Computed values

At the r2SCAN+rVV10 level, β-KBiSe<sub>2</sub> shows a compression modulus of 38 GPa. According to r2SCAN meta-GGA, LiSiBS<sub>4</sub> (I-4) has a cell volume per atom of 17.9 Å³ per atom. At the r2SCAN+rVV10 level, a CsRbTlAsTe<sub>3</sub>(310) slab (P2<sub>1</sub>3) (remark: perhaps lowered by a distortion) shows a surface energy γ of 0.30 J/m2. At the r2SCAN meta-GGA level, Ti4ZnSi2B4 (Cmmm) shows a compression modulus of 174 GPa. According to r2SCAN meta-GGA, a CaCl<sub>2</sub>(331) slab (Fm-3m) has a surface energy γ of 0.25 J/m2. According to PBEsol, with the gap widened to HSE06's, ordered Cd<sub>0.25</sub>Zn<sub>0.75</sub>Te (P-43m) (carriers: electrons) has an ε<sub>∞</sub> (scissor-corrected to the HSE06 gap) of 7.3 and a static dielectric constant with the band gap corrected to the HSE06 value of 10.2. At the r2SCAN meta-GGA level, a ScSi(110) slab (Pnma) shows a surface energy γ of 1.45 J/m2. At the r2SCAN meta-GGA level, δ1-MoN shows a calculated density of 9.06 g/cm³, a decomposition energy (negative if stable) of 138 meV per atom, a cohesive energy E<sub>c</sub> of 5.61 eV/atom and a N(E<sub>F</sub>) of 0.53 per eV per atom. Experiment gives MoN (hexagonal) a density of 9.18 g/cm³ (theoretical density). At the r2SCAN meta-GGA level, MgAlSiP<sub>3</sub> (C222<sub>1</sub>) (temperature: 300) shows a c-axis phonon thermal conductivity κ<sub>ph</sub> at T = 300 K (Boltzmann transport equation, r²SCAN meta-GGA) of 37.75 W m-1 K-1. At the r2SCAN, of the electrons alone, at long wavelengths level, Sr3P2 (I-42d) shows a refractive index of 2.847 and a double refraction of 0.095. At the r2SCANh level, Li<sub>3</sub>Ta<sub>3</sub>OS<sub>2</sub>F<sub>12</sub> (Cmcm) shows a cell volume per atom of 18.9 Å³ per atom. At the Boltzmann equation in PET-MAD, on a structure that the potential relaxed and DFT didn't level, GeSiO4 (I-4) (temperature: 300) shows a coherence (tunnelling) conductivity normalised to total κ<sub>L</sub> at 300 K (BTE, MLIP force constants) of 1.00 %, a 4ph share of the total scattering rate of heat-carrying phonons at 300 K (phonon BTE with an ML potential) of 28.0 %, a cutoff MFP giving half of the total lattice thermal conductivity at 300 K by the BTE with a machine-learned force field of 26.0 nm, a phonon thermal conductivity along a at 300 K from the BTE with MLIP force constants of 15.64 W m-1 K-1, a lattice thermal conductivity along the b axis at 300 K from the Boltzmann transport equation with a machine-learning potential of 15.64 W m-1 K-1 and a lattice thermal conductivity along the c axis at 300 K (BTE, MLIP) of 10.84 W m-1 K-1. According to isotropic Eliashberg theory in r2SCAN, LaCuSi<sub>2</sub> (Cmcm) has a superconducting T<sub>c</sub> within the isotropic approximation to Eliashberg theory of 0.2 K. According to r2SCAN+U, Ba<sub>2</sub>TiO<sub>4</sub> (P2<sub>1</sub>/c) has a theoretical E<sub>gap</sub> of 4.79 eV. At the the Boltzmann equation for a metal (on r2SCAN's electron-phonon coupling, with PBEsol's spin-orbit correction) level, D023 HfAl<sub>3</sub> (spin-orbit: if heavy) shows an intrinsic (phonon-limited) resistivity ρ<sub>e</sub>-ph at T = 300 K (r²SCAN plus SOC correction, if any) of 11.58 uOhm cm, an electrical resistivity due to phonon scattering at 300 K in the direction of highest conductivity (r²SCAN plus any spin-orbit coupling correction) of 9.66 uOhm cm, a ratio of worst-direction to best-direction resistivity in r2SCAN, after any SOC correction of 1.99, an electronic mean free path ℓ at T = 300 K from r²SCAN, with any spin–orbit coupling correction included of 16.7 nm, a τ<sub>Drude</sub>(300 K) of 20.0 fs and a r2SCAN square-wire resistivity ρ (w = 8 nm, T = 300 K, any SOC correction included) of 28.1 uOhm cm. At the DFT (PBEsol) level, KZnGaAl<sub>2</sub>P<sub>4</sub> (P3m1) shows a G of 34 GPa and an E of 86 GPa.